formula & symmetry & case & method & remark & result \\
\hline
scheelite-type silver pertechnetate & - & uniaxial strain ∥ [001]: +3% & optB88-vdW & - & theoretical lowest direct bandgap 1.681 eV \\
tetragonal Nd2VCrO6 & P4/mmm & under an applied pressure of 4 GPa & GGA-PBE & - & net magnetic moment μ 1.07 μB/atom \\
tetragonal SnPbSeTe & P4/mmm & - & GGA-PBE & without LO-TO splitting & highest optical phonon frequency at Γ 83 1/cm \\
CrFeCoNi & Pmm2 & - & GGA-PBEsol & - & theoretical electronic band gap 0.00 eV \\
trigonal ordered CdS0.125Se0.5Te0.375 & P3m1 & +1% biaxial strain parallel to (0001), zero out-of-plane strain & Stillinger-Weber (force field) & - & strain energy 2.116 meV per atom; average in-plane stress (tensile positive) 1.133 GPa \\
tetragonal ordered SrTi0.5Hf0.5O3 & P4/mmm & - & GGA-PBE & - & volumetric mass density 6.209 g/cc; average nearest-neighbor distance 2.164 angstrom; lattice parameter a 5.714 angstrom; lattice constant c 4.076 angstrom \\
monoclinic CoPtNi2Si4 & Pm & (001) biaxial strain, ε = -1% & r²SCAN & - & volume 12.4 Å³/atom \\
Ti6SnSb & P-6m2 & at 7.5 GPa & MACE-MPA-0 (machine-learned potential) & - & volume 16.8 Å³/atom \\